First-principles data

[DFT (PBE)] PrNiGe (I41md): heat of formation = -0.7 eV atom⁻¹
[hybrid DFT (HSE06)] Li2Hf3O7 (P-1): calculated energy band gap = 6.3 eV
[hybrid DFT (HSE06)] Lu3Rb3S4Te2 (#164): calculated energy band gap = 1.2 eV
[DFT (r2SCAN)] potassium beryllium arsenide KBeAs (#129): net magnetization = 0.0 μB/atom
[DFT (r2SCAN)] sodium bismuth nickel oxide NaBiNi2O6 (#149): density = 5.56 g/cm³, energy above the convex hull of competing phases = 105 meV atom⁻¹, cohesive energy (E_coh) = 4.08 eV atom⁻¹
[DFT (r2SCAN)] thallous selenite (#164): heat of formation = -0.9 eV atom⁻¹
[r2SCAN+rVV10] BrClF10 (#8): mean atomic volume = 14 Å3/atom
[hybrid DFT (HSE06)] mercury cadmium fluoride HgCdF4 (#141): net magnetization = 0.0 μB/atom
[DFT (r2SCAN)] potassium silver copper fluoride KAgCuF6 (#15): calculated energy band gap = 1.1 eV
[DFT (PBEsol)] cubic sodium magnesium trifluoride: net magnetization = 0.0 μB/atom
[a study of an altermagnet's splitting in HSE06 (with r2SCAN+U's k-mesh correction)] CoCrO5P (#62) (remark: from a coarse k-mesh): HSE06-calculated average altermagnetic (AM) splitting of opposite-spin bands = 0.018 eV
[PBEsol+U+V] barium cobalt fluoride Ba2CoF6 (#225): d character of the VBM (PBEsol+U+V) = 32 %, mean U_LR = 6.78 eV, mean linear-response V (metal–ligand) = 1.32 eV
[hybrid DFT (HSE06)] zinc indium sulfide Zn2In2S5 (#186): calculated energy band gap = 0.9 eV [experiment: optical gap 2.65 eV (hexagonal, 77 K, from fundamental absorption edge)]
[vdW-DF3-opt2] HoAu4Zn2 intermetallic (#139) (remark: 4f moments left out): net magnetization = 0.0 μB/atom
[r2SCAN+rVV10] γ-silver sulfoiodide: net magnetization = 0.0 μB/atom
[DFT (r2SCAN)] ThCo3Cu2 intermetallic (#160): mean atomic volume = 15 Å3/atom